Simulation summary

The reaction SiH2Cl* → SiH2* + Cl* (decomposition of an adsorbed fragment; the group's Cl moves to a surface Ge atom that is three or more bonds from its site, and its Si atom bonds to a surface Ge atom that is two bonds from its site) at the two atoms of one dimer (Ge-SiH2Cl and Ge-Cl) on otherwise clean Ge(001)-2×1, strained by −1.5% in its plane (2.48 nm² cell) was studied in r2SCAN+rVV10 (remark: this method missed its lab check on barriers; a state with two lone dangling bonds may have a lower, spin-polarized form; the reference surface relaxed to a lower form), where its activation energy Ea equals 1.17 eV and its barrier for the reverse reaction equals 0.81 eV.
A Si atom (bonded to 3 O at 1.62 to 1.65 Å and 1 Si at 2.33 Å; 1.5 Å from the defect's centre; 1.7 Å into the amorphous SiO2 from the interface) at an O vacancy (charge 0; 2.5 Å into the amorphous SiO2 from the interface) in a stack of SiO₂/Si(111) was studied in PBEsol ΔSCF on HSE06 geometries (remark: atoms' shifts narrowly missed their lab check; one small model of the interface; the frozen core made Si's shifts 12% too large in test molecules), where its change in the same atom's Si 2p binding energy on introducing the defect equals -0.59 eV, its initial-state Si 2p binding energy shift relative to the same atom in the defect-free structure equals -0.24 eV and its final-state contribution to the Si 2p core-level shift relative to the same atom without the defect equals -0.35 eV.
The band of the C-C stretch of CH3 bonded to C (mixed with the rock of CH3 bonded to C; the lower in wavenumber of 2 such; 2 modes per cell) at the reacting site after the step O-H* + Si(OEt)4 → O-Si(OEt)3* + EtOH on amorphous InGaZnO₄ surface with 6.9 OH groups per nm² (lateral cell size 1.2 nm²) was studied in r2SCAN+rVV10 (remark: such values missed their lab check in r2SCAN+rVV10; one small patch, and a learned potential made the glass; the product may have lower forms), where its ω_harm (lowest mode of the band) equals 928 1/cm and its highest harmonic frequency in the band equals 957 1/cm.
Within BEEF-vdW on rev-vdW-DF2 geometries, an ordered monolayer of the thiol C7H8S (R-SH → RS* + ½ H2, R = benzyl) on bare Pt(111) (remark: not checked against measurements; a small difference, which magnifies errors) is found to have a differential reaction energy per molecule from 3.75 to 4.28 molecules/nm² (negative = favorable) of -0.2 eV and a differential reaction energy per molecule from 4.28 to 5.00 molecules/nm² (negative = favorable) of -1.0 eV.
monolayer SnTe in the SnS structure (at +2% biaxial strain, in a form that is relaxed from a start with the two planes slid opposite ways, and the metals close together between the chalcogens, on the polar form's lattice) was studied in r2SCAN+rVV10 (remark: not checked against measurements), where its energy relative to the polar phase equals 161.69 meV per 4-atom cell.
Within HSE06, missing O atom with N added, near the boundary of amorphous HfO₂ on amorphous In₂O₃ (z = 2.0 Å into amorphous HfO₂, with z = 0 at interface 1) (remark: one site in one model; the passivant doesn't stay bonded at the defect; the defect moves or rebonds away from this site; includes a wider rearrangement of the stack; this method missed its lab check) is found to have a thermodynamic charge-state transition energy (+5/+4) measured from the valence band top of amorphous In₂O₃ of 1.12 eV.
F at the symmetric (20-21)[1-210] tilt GB in Ru (hcp) (1.39 at/nm² of solute) was studied in PBEsol (remark: the same calculation in r2SCAN missed its lab check), where its lowest segregation energy E_seg,min with respect to the most stable solute site in bulk Ru (negative if bound) equals -1.67 eV.
Within RPBE + harmonic transition-state theory on rescaled rev-vdW-DF2 geometries and vibrations, inward diffusion of P at the Si/Ti-terminated C54-TiSi2(131) surface (axes a < b < c, 1.4 P atoms/nm², from its most stable site on the surface to that up to 2.15 Å deep) (remark: not checked against measurements; the saddle leads to a state with a displaced host atom) is found to have a lg(k/s⁻¹) at 200 °C of -28.9, a lg(k/s⁻¹) at 300 °C of -21.7 and a lg(k/s⁻¹) at 400 °C of -16.6.
the reaction AlI3* → AlI2* + I* on Al/Ni-terminated NiAl(110) precovered with 8.5 CO per nm² (0.94 nm² cell) was studied in optB88-vdW//rev-vdW-DF2 (remark: the same calculation in rev-vdW-DF2 missed its lab check on clean surfaces' barriers; any barrier to entering the layer is left out), where its apparent activation barrier, referenced to the gas-phase reactant equals -0.06 eV.
As on the Si site neighboring vanadium on the Si site in 4H-silicon carbide (4H polytype, charge 0, spin 1, on the hexagonal site of Si and the quasi-cubic site of Si, about Cs symmetry, nucleus: Si with 4 C at 1.84 to 1.90 Å, 3.1 Å from the atom with the most spin, mean of 2 alike) was studied in HSE06, where its N↑ − N↓ in the atom's Voronoi cell equals 0.008 electrons, its PAW-sphere s spin population of the atom equals 0.003 electrons and its site-projected net spin of p character (PAW sphere) equals 0.004 electrons.
Pt(Si)-Naᵢ in silicon-I (charge 0, spin 1/2, about C1 symmetry, nucleus: Si with 3 Si at 2.28 to 2.50 Å, 1 Pt at 2.37 Å and 1 Na at 2.56 Å, 2.37 Å from the atom with the most spin) was studied in PBEsol on HSE06 geometries (remark: the ground state is unsure), where its N↑ − N↓ in the atom's Voronoi cell equals 0.047 electrons.
Ga(As)-S(As) in cubic gallium arsenide (charge 0, spin 1/2, about C1 symmetry, nucleus: S with 4 Ga at 2.43 to 2.52 Å, part of the defect, 4.06 Å from the atom with the most spin) was studied in r2SCAN on HSE06 geometries (remark: sensitive to the k-mesh), where its ³³S NQCC equals 4.65 MHz and its N↑ − N↓ in the atom's Voronoi cell equals 0.000 electrons.
Within r2SCAN+rVV10, the reaction NH3(g) → NH2* + H* (dissociative adsorption) at the two atoms of one dimer (bare C and bare C) on otherwise H-covered diamond(001)-2×1 (1.01 nm² cell) (remark: this method missed its lab check on barriers) is found to have a barrier height referenced to the adsorbed state of 0.55 eV, an ETS − E(separated reactants) of 0.32 eV and a barrier for the reverse reaction of 3.23 eV.
Ge/Ag(111) (single adatom) was studied in RPBE (remark: not checked against measurements), where its energy of adsorption from the free atom (negative for stable adsorption) equals -2.376 eV.
Within HSE06, an Inᵢ center in zinc-blende aluminum arsenide (most stable configuration on the diffusion path) (remark: a rival form or path lies close; not checked against measurements) is found to have a minimum eigenvalue of the elastic dipole tensor P(q = +3), electron chemical potential at the VBM (positive for a defect that expands the host) of 11.0 eV, an intermediate principal component of the defect elastic dipole in charge state +3, Fermi energy at the valence-band maximum, positive for a defect that expands the host of 12.5 eV and a largest principal elastic dipole component, q = +3, Fermi level referenced to and set at the VBM (positive sign for lattice dilation) of 12.6 eV.
F migration by the interstitial mechanism in ZrB2 in P6/mmm (in the slowest direction, along [001]) was studied in PBEsol + harmonic transition-state theory on rescaled r2SCAN geometries and vibrations (remark: not checked against measurements; most of the impurity would be trapped at vacancies, so a measured diffusivity would be lower), where its log₁₀ D (D in m²/s) at 100 °C equals -25.3, its log₁₀ D (D in m²/s) at 400 °C equals -16.4, its log₁₀ D (D in m²/s) at 800 °C equals -12.3, its diffusion Ea (local Arrhenius slope, 400 °C) equals 1.47 eV and its base-10 logarithm of the Arrhenius prefactor for diffusion in m²/s at 400 °C equals -5.3.
C(N)-Li(Al) in w-aluminum nitride (charge -2, C3v symmetry, atom: the defect's C, with 3 Al and 1 Li as neighbours) was studied in r2SCAN, where its Einstein frequency along the stiffest axis (all other atoms fixed) equals 774 1/cm, its ν̃_E (intermediate-stiffness axis, all other atoms fixed) equals 771 1/cm and its Einstein-oscillator wavenumber ν̃_E for one atom vibrating along its axis of smallest force constant in an otherwise rigid lattice equals 477 1/cm.
Within binary-encounter-Bethe (BEB) theory on G0W0 levels//ωB97X-D3(BJ), gaseous ZrF3(OH) (name: trifluoro(hydroxo)zirconium) (remark: not checked against measurements) is found to have a Maxwell-averaged electron ionisation rate coefficient ⟨σv⟩ at Te = 2 eV of 4.3e-17 m³/s, a Maxwell-averaged electron ionisation rate coefficient ⟨σv⟩ at Te = 3 eV of 6.2e-16 m³/s, a Maxwell-averaged electron ionisation rate coefficient ⟨σv⟩ at Te = 5 eV of 6.2e-15 m³/s and a Maxwell-averaged electron ionisation rate coefficient ⟨σv⟩ at Te = 10 eV of 4.4e-14 m³/s.
Within ωB97X-D3(BJ), the pre-reactive complex for gas-phase ligand exchange between Co(CH₂CHCH₂)(CO)₃ and AlI₃ to form CoI(CO)₃ and Al(CH₂CHCH₂)I₂ (spin multiplicity 1) is found to have a scissile Co–C bond distance of 2.02 Å, a MBO(Co–C) for the bond broken during the reaction of 1.96, a scissile Al–I bond distance of 2.49 Å, a MBO(Al–I) for the bond broken during the reaction of 1.10, a separation of the cobalt and iodine atoms between which the reaction forms a bond of 4.08 Å and a Mayer bond order (MBO) of the Co–I bond created during the reaction of 0.04.
Within HSE06 on r2SCAN geometries, a Ga atom (bonded to 4 O; to 5 O without the defect; 2.04 Å from the defect) at an O vacancy (charge +2; the missing O was bonded to 2 In, 1 Ga and 1 Zn; nearest metals Ga at 2.0 Å, In at 2.1 Å, Zn at 2.2 Å, In at 2.2 Å and In at 3.4 Å) in amorphous In-Ga-Zn oxide (In:Ga:Zn = 3:2:1) (remark: such values missed their lab check; a learned potential made the glass; the sign means little, as η is near 1) is found to have a ⁷¹Ga C_Q of -25.8 MHz.
Mn on Ga's site next to O on N's site in wurtzite GaN in P63mc (charge +1, spin 2, about Cs symmetry, nucleus: Ga with 4 N at 1.94 to 1.98 Å, 3.24 Å from the atom with the most spin) was studied in r2SCAN on HSE06 geometries, where its ⁶⁹Ga quadrupole coupling constant equals 8.41 MHz and its N↑ − N↓ in the atom's Voronoi cell equals 0.009 electrons.
a single Fe adatom on W(110) was studied in transition-state theory on PBEsol with r2SCAN+rVV10's prefactor (remark: the same calculation in r2SCAN+rVV10 missed its lab check on barriers), where its per-path rate constant for hopping in the lowest-barrier direction at 25 °C equals 180 s⁻¹, its per-path rate constant for hopping in the lowest-barrier direction at 100 °C equals 18000 s⁻¹, its per-path rate constant for hopping in the lowest-barrier direction at 250 °C equals 3.4e+06 s⁻¹ and its per-path rate constant for hopping in the lowest-barrier direction at 400 °C equals 6.2e+07 s⁻¹.
Mg on Hf's site next to Zr on Hf's site in monoclinic HfO2 in P21/c (charge -2) was studied in r2SCAN (remark: such values missed their lab check, which had only other elements), where its defect-induced change in the 4f binding energy of one hafnium atom 3.0 Å from the center of the defect (initial-state model, relative to the perfect crystal) equals -0.56 eV.
Within rev-vdW-DF2, N* on Mo(100) (1.3 nitrogen atoms per square nanometre, energetically most favourable site) (remark: run without spin, though it may be magnetic) is found to have a largest shift in a host atom's position of 0.36 Å and an energy cost of distorting the host lattice of 0.39 eV.
The reaction N-H* + TiF4 → N-TiF3* + HF (first ligand exchange) on β-Si3N4(0001) with 6.0 NH2 and 6.0 NH per nm² (1.50 nm² cell) was studied in RPBE//r2SCAN+rVV10 (remark: not checked against measurements), where its pre-reaction adsorption energy (negative = energetically favorable) equals -0.14 eV, its reaction energy from separated reactants to separated products equals 0.85 eV, its E_rxn at the preferred site among those considered (non-interacting reactants to non-interacting products) equals 1.29 eV, its E(adsorbed products before desorption) − E(separated reactants) equals 1.00 eV and its ΔE for desorption of the volatile product equals -0.15 eV.
Within RPBE on r2SCAN+rVV10 geometries, a shorted capacitor of wurtzite Al0.67Sc0.33N (0001) between Ti-ended TiN(111) electrodes (8 cation planes thick, ordered alloy with zigzag chains of the rarer cation, rock-salt TiN strained to fit the film, single domain, with Al in place of the metal of the electrode's first plane at its top interface, polarized toward the top interface) (remark: not checked against measurements; the electrode is strained by up to 5.6%) is found to have an out-of-plane internal field E_int in the film (positive if parallel to the polarization) of 5.1 MV/cm.
An In atom (neighbours O at 2.07, 2.09, 2.21, 2.22, 2.26 and 2.47 Å; nearest metal Ga at 2.95 Å; 3.39 Å from the defect) at an O vacancy (charge +2; the missing O was bonded to 1 In and 2 Ga; nearest metals Ga at 1.8 Å, Ga at 2.3 Å, In at 2.5 Å, In at 3.1 Å and In at 3.4 Å) in indium gallium oxide (amorphous, 1 In per 1 Ga) was studied in LAK ΔSCF on r2SCAN geometries (remark: not checked against measurements; a learned potential made the glass; without the cell's charged background, about 0.2 eV higher per unit of positive charge), where its XPS chemical shift ΔEb of the In 3d level relative to its mean in the defect-free film equals -0.01 eV.
One NH3 molecule in organosilicate glass (SiCOH) with 25% of its bridges as Si-CH₂-Si (Si₃₂C₁₆O₄₈H₃₂ model) (at one cell's bottleneck, in a ring of 10 Si, 3 C and 7 O atoms, centred 2.07 Å from the nearest atom of the undisturbed glass, closest contact H to O 1.94 Å, at the transition state) was studied in r2SCAN+rVV10 (remark: the glass is a bond-switching model), where its 7th highest harmonic eigenfrequency of the guest with the glass immobilised equals 390 1/cm, its 8th highest harmonic eigenfrequency of the guest with the glass immobilised equals 320 1/cm, its 9th highest harmonic eigenfrequency of the guest with the glass immobilised equals 270 1/cm, its 10th highest harmonic eigenfrequency of the guest with the glass immobilised equals 220 1/cm and its 11th highest harmonic eigenfrequency of the guest with the glass immobilised equals 140 1/cm.
The etch reaction PbF2(s) + H2(g) → PbHF(g) + HF(g) of solid PbF₂ in Fm-3m was studied in HSE06-D3(BJ)//r2SCAN+rVV10 (remark: only r2SCAN+rVV10 has a lab check's verdict), where its ΔE_rxn per atom removed (overall reaction) equals 3.51 eV.
Within LAK on r2SCAN geometries, a Ga atom (bonded to 4 O; 3.01 Å from the defect) at interstitial H (charge -1; as H on metal; nearest metals Ga at 1.5 Å, Ga at 2.5 Å, Ga at 3.0 Å, Ga at 3.1 Å and Ga at 3.3 Å) in indium gallium oxide (amorphous, 1 In per 2 Ga) (remark: such values missed their lab check; a learned potential made the glass; usually not the lowest form at this charge; the sign means little, as η is near 1) is found to have a ⁷¹Ga C_Q of 20.4 MHz.
Within LDA, polar o-HfO₂ co-doped on the cation sublattice with Y (6.25%) and Mo (3.12%) (fully relaxed at zero stress, one Hf₂₉Y₂MoO₆₄ special quasirandom structure, uniform switching path that exchanges the polar and spacer layers) (remark: the same calculation in r2SCAN+rVV10 missed its lab check; another path to the same state is lower; real films switch at far lower fields) is found to have an intrinsic Ec from the steepest slope of the path (forward) of 18.3 MV/cm and an intrinsic coercive field for backward switching, from the steepest slope of the energy path of 18.8 MV/cm.
Within DD-r2SCAN, Mg(Si)-Kᵢ in low quartz (silica) (global-minimum configuration found for each charge state) (remark: depends on the cell's size; not checked against measurements) is found to have a minimum eigenvalue of the elastic dipole tensor P(q = -1), electron chemical potential at the VBM (positive for a defect that expands the host) of 3.8 eV, an intermediate principal component of the defect elastic dipole in charge state -1, Fermi energy at the valence-band maximum, positive for a defect that expands the host of 12.3 eV and a largest principal elastic dipole component, q = -1, Fermi level referenced to and set at the VBM (positive sign for lattice dilation) of 22.0 eV.